Task: estimate the r2SCAN+rVV10 result for triclinic C₁₅H₁₃N₃ (space group P-1).
Answer: elastic constant (C44) 8.2 GPa, elastic constant (C55) 3.5 GPa, elastic constant (C66) 1.9 GPa, elastic constant (C14) -0.9 GPa, elastic constant (C15) -1.7 GPa and elastic constant (C16) 1.0 GPa

Task: estimate the r2SCAN+rVV10 result for rhombohedral bismuth(III) selenide (space group R-3m).
Answer: elastic constant (C11) 85.3 GPa, elastic constant (C12) 24.4 GPa, elastic constant (C13) 19.1 GPa, elastic constant (C33) 35.1 GPa, elastic constant (C44) 18.1 GPa and elastic constant (C14) -9.4 GPa

Q: What does r²SCAN give for orthorhombic Al4 Au1 Ru1 Y2 (space group Amm2)?
A: The elastic constant (C44) is 38.9 GPa, the elastic constant (C55) is 53.6 GPa and the elastic constant (C66) is 88.2 GPa.

Task: estimate the r²SCAN result for tetragonal Cu1 Sb2 Ti5 (space group I4/mcm).
Answer: elastic constant (C11) 236 GPa, elastic constant (C12) 81.6 GPa, elastic constant (C13) 66.9 GPa, elastic constant (C33) 204 GPa, elastic constant (C44) 41.4 GPa and elastic constant (C66) 85.1 GPa

Task: estimate the r2SCAN+rVV10 result for monoclinic Rb2 S7 Sb4 (space group P2₁/c).
Answer: elastic constant (C46) 4.0 GPa

Task: estimate the r²SCAN result for orthorhombic Cu3 Se1 Te2 (space group Imm2).
Answer: elastic constant (C44) 16.5 GPa, elastic constant (C55) 18.6 GPa and elastic constant (C66) 6.4 GPa

Q: What does r²SCAN give for Ta2C (space group Pnma)?
A: The elastic constant (C11) is 504 GPa, the elastic constant (C12) is 147 GPa, the elastic constant (C13) is 169 GPa, the elastic constant (C22) is 525 GPa, the elastic constant (C23) is 147 GPa and the elastic constant (C33) is 513 GPa.

Q: What does r²SCAN give for orthorhombic B2 Gd1 Ir2 (space group Fddd)?
A: The elastic constant (C44) is 52.7 GPa, the elastic constant (C55) is 102 GPa and the elastic constant (C66) is 65.6 GPa.

Task: estimate the r²SCAN result for GdZn12 (space group I4/mmm).
Answer: elastic constant (C11) 202 GPa, elastic constant (C12) 34.6 GPa, elastic constant (C13) 56.6 GPa, elastic constant (C33) 152 GPa, elastic constant (C44) 64.6 GPa and elastic constant (C66) 53.4 GPa

Task: estimate the r2SCAN+U result for TaV2O6 (space group P1).
Answer: elastic constant (C11) 281 GPa, elastic constant (C12) 103 GPa, elastic constant (C13) 108 GPa, elastic constant (C22) 227 GPa, elastic constant (C23) 108 GPa and elastic constant (C33) 312 GPa

Task: estimate the r2SCAN+rVV10 result for InZr4Se8 (space group R-3m).
Answer: elastic constant (C11) 98.2 GPa, elastic constant (C12) 17.5 GPa, elastic constant (C13) 2.2 GPa, elastic constant (C33) 20.7 GPa, elastic constant (C44) 15.2 GPa and elastic constant (C14) -5.6 GPa

Task: estimate the r²SCAN result for triclinic Ba1 F12 Nb2 (space group P1).
Answer: elastic constant (C24) 3.5 GPa, elastic constant (C25) 3.0 GPa, elastic constant (C26) 1.2 GPa, elastic constant (C34) 2.2 GPa, elastic constant (C35) 6.1 GPa and elastic constant (C36) -2.8 GPa

Task: estimate the r²SCAN result for tetragonal Al1 Ru3 Si2 (space group P4/mmm).
Answer: elastic constant (C11) 510 GPa, elastic constant (C12) 142 GPa, elastic constant (C13) 139 GPa, elastic constant (C33) 478 GPa, elastic constant (C44) 82.0 GPa and elastic constant (C66) 109 GPa

Q: What does r2SCAN+rVV10 give for monoclinic F1 P1 S3 (space group Pc)?
A: The elastic constant (C44) is 3.7 GPa, the elastic constant (C55) is 5.8 GPa, the elastic constant (C66) is 2.1 GPa, the elastic constant (C15) is -5.6 GPa, the elastic constant (C25) is -2.8 GPa and the elastic constant (C35) is 3.3 GPa.

Task: estimate the r²SCAN result for PtSnO4 (space group Cmmm).
Answer: elastic constant (C11) 524 GPa, elastic constant (C12) 31.4 GPa, elastic constant (C13) 141 GPa, elastic constant (C22) 406 GPa, elastic constant (C23) 154 GPa and elastic constant (C33) 494 GPa

Task: estimate the r²SCAN result for orthorhombic Ba1 Fe1 N2 (space group Cmce).
Answer: elastic constant (C44) 23.5 GPa, elastic constant (C55) 11.0 GPa and elastic constant (C66) 10.6 GPa